{"formula": "OH/H-terminated Ge(100)-(2×1), one of each per dimer, with all OH groups on the same side of the dimer row", "case": "reaction O-H* + SiH2Cl2 → O-SiH2Cl* + HCl (first ligand exchange), 1.28 nm² cell", "xc": "ωB97M-V//r²SCAN+rVV10", "remark": "r2SCAN+rVV10 missed its lab check on barriers", "activation barrier (from the adsorbed state) [eV]": 0.20, "transition-state energy (relative to the separated reactants) [eV]": -0.36, "reverse barrier (from the adsorbed products) [eV]": 0.45, "overall barrier (largest rise from any state to a later one, desorption included) [eV]": 0.44}
{"formula": "θ-Al2O3", "sg": "C2/m", "case": "Ga on Al's site next to Si on Al's site, charge 0, spin 1/2, on the Al site with 4 O at a mean 1.77 Å and the Al site with 4 O at a mean 1.77 Å, about C1 symmetry, nucleus: O with 1 Si at 1.68 Å and 2 Al at 1.90 to 1.95 Å, 1.68 Å from the atom with the most spin", "xc": "r²SCAN on HSE06 geometries", "remark": "this charge is never the stable one; in a test radical the isotropic part was over 25% off the all-electron value", "isotropic ¹⁷O hyperfine coupling a [MHz]": -90.8, "axial ¹⁷O hyperfine coupling b (A∥ = a + 2b) [MHz]": -7.16}